DFT results

| formula | symmetry | system | functional | remark | result |
|---|---|---|---|---|---|
| Cr$_3$Ga(110) | Fm$\bar{3}$m | - | DFT-r2SCAN | - | surface energy γ 1.87 J m-2 |
| SrPtH4 | I4/mcm | - | DD-RSH-CAM with spin-orbit coupling | - | computed E$_g$ 4.06 eV |
| KCaVO$_4$ | P$\bar{1}$ | - | DFT-HSE06 | - | computed smallest direct gap 5.70 eV; crystallographic density D$_x$ 2.72 g/cm3; energy relative to competing phases 24 meV atom⁻¹ |
| WPd$_4$ | I4/m | - | DFT-r2SCAN | - | computed E$_g$ 0.00 eV |
| YInSe$_2$ | R$\bar{3}$m | temperature: 300 | Boltzmann equation in PET-MAD, on a structure that the potential relaxed and DFT didn't | - | mean frequency-normalised phonon linewidth at 300 K from MLIP-based Boltzmann transport 14.70 % |
| Rb$_8$AuIn$_{11}$ | R$\bar{3}$c | - | DFT-r2SCAN | - | formation enthalpy -0.24 eV per atom |
| Se$_8$S | P2/c | - | r2SCAN+rVV10 | - | net magnetic moment μ 0.00 μ_B/atom |
| Ti$_4$NbN$_5$ | I4/m | spin-orbit: if heavy | linear response in r2SCAN | - | total EPC strength 0.86 |
| Hf$_3$Zr$_4$TiO$_{16}$ | I$\bar{4}$m2 | - | DFT-r2SCAN | - | net magnetic moment μ 0.00 μ_B/atom |
| Sr2BiCoTi2O9 | P-3m1 | - | r2SCAN+rVV10 | - | crystallographic density D$_x$ 6.68 g/cm3; energy relative to competing phases 61 meV atom⁻¹; cohesive energy E$_c$ 5.87 eV per atom |
| WGe2 | Pnma | no spin | DFT-r2SCAN | - | formation enthalpy 0.07 eV per atom |
| MgIn$_2$GeN$_4$(103) | I$\bar{4}$ | - | r2SCAN+rVV10 | may be polar | surface energy γ 2.45 J m-2 |
| PbSnSbO$_6$ | P312 | - | DFT-r2SCAN | - | crystallographic density D$_x$ 7.37 g/cm3; energy relative to competing phases 79 meV atom⁻¹; cohesive energy E$_c$ 4.33 eV per atom; total density of states (TDOS) at E$_F$ 0.25 per eV per atom |
| La$_2$Bi$_4$O$_9$ | C2 | - | DFT-r2SCAN | - | formation enthalpy -2.09 eV per atom |
| PbGa$_2$Al$_2$O$_7$ | C2/c | temperature: 300 | Boltzmann equation in r2SCAN | - | orientation-averaged phonon thermal conductivity at 300 K from r²SCAN Boltzmann transport calculations 3.93 W/m·K; 300 K lattice thermal conductivity (LTC) in the lowest-κ direction from r2SCAN Boltzmann transport calculations 2.83 W/m·K; lattice thermal conductivity anisotropy ratio κ$_{max}$/κ$_{min}$ at 300 K (BTE, r2SCAN) 2.13; mean phonon Γ/ω (r2SCAN, 300 K) 1.8 %; r2SCAN coherence fraction κ$_C$/(κ$_P$ + κ$_C$) at 300 K 12 % |
| Re$_3$CoIr | Cmcm | gap: HSE06, wavelength: 365, period: 100, width: 30, height: 150 | Meep, on r2SCAN | - | WGP extinction ratio at 365 nm 44.2 dB; optical transmission through the wire-grid polarizer (WGP) at 365 nm 63 % |